[DD-RSH-CAM] tetragonal barium hafnium nitride (BaHfN2) (space group P4/nmm, No. 129), interstitial H: charge-state transition level (+/-) referenced to the VBM = 2.23 eV, charge-state transition level (+/-) under the CBM = 0.38 eV
[r²SCAN with HSE06 band edges] Ba5Si2N6 (space group P212121), interstitial H, in equilibrium with the phases into which the crystal would decompose (remark: further charges may be stable): defect formation energy ΔH_D,q (q = +1, E_F = E_V) = -0.76 eV, defect formation energy ΔH_D,q (q = -1, E_F = E_V) = 2.40 eV
[r²SCAN with HSE06 band edges] chalcopyrite BeSiN2, antisite Si on the N sublattice, in the growth regime where the defect forms most readily: defect formation energy with E_F halfway between the VBM and CBM = 6.72 eV
[r²SCAN with HSE06 band edges] 9R perovskite BaSiO3, vacancy on the O sublattice, 18h position, fractional coordinates 0.14, 0.86, 0.56 (remark: further charges may be stable): no. of unpaired e⁻ (charge +2) = 0.00, no. of unpaired e⁻ (charge +1) = 1, no. of unpaired e⁻ (charge 0) = 0.00
[DFT (r2SCAN)] triclinic Ge7Si25(110) slab (space group P1, No. 1), terminated by GeSi7 over 8 Si, from the bulk band edges: electron affinity χ = 4.20 eV
[DFT (r2SCAN)] trigonal SrPtSbO6(10-10) slab (space group P312, No. 149), terminated by a half layer of SrO2 over Pt and, on the other side, terminated by a half layer of SrO2 over Sb: surface energy γ̄ (mean of top and bottom surfaces) = 1.30 J/m2, half the trace of the mean surface stress tensor (tensile positive) = -0.1 N/m
[r²SCAN with HSE06 band edges] tetragonal Ca4GeP4 (space group P42/nmc, No. 137), vacancy on the P sublattice, in the growth regime where the defect forms most readily (remark: further charges may be stable): defect formation energy ΔH_D,q (q = +3, E_F = E_V) = 0.24 eV, defect formation energy ΔH_D,q (q = +2, E_F = E_V) = 0.05 eV, defect formation energy ΔH_D,q (q = +1, E_F = E_V) = 0.10 eV
[r²SCAN with HSE06 band edges] cubic ordered GaAs0.875P0.125 (space group F-43m, No. 216), P interstitial: charge-state transition level (+/0) referenced to the VBM = 0.08 eV, charge-state transition level (+/0) under the CBM = 1.41 eV, charge-state transition level (0/-) referenced to the VBM = 0.88 eV, charge-state transition level (0/-) under the CBM = 0.61 eV